## initially bare W(110), then modified (added H: 3.5 per nm²), recoil ejection of W from the surface, kick along the outward normal to the W atom, which has 10 W-W and 1 W-H bonds to the surface and lies 1.06 Å below the highest atom, 0.85 nm² cell at 0 K, one trajectory after a recoil of 11.21 eV
r2SCAN molecular dynamics results
highest force resisting the escape of W from the surface: 3.96 eV/Å
upward displacement of the W atom at maximum force: 1.58 Å
outgoing angle θ_out measured from the normal as the W gets clear of the surface: 14 deg
E∥ of W as it clears the surface: 0.04 eV
kinetic energy Ek of the slab as the tungsten atom comes free of the surface: 0.46 eV
largest substrate-atom displacement u_max at the instant the emitted W gets clear: 0.32 Å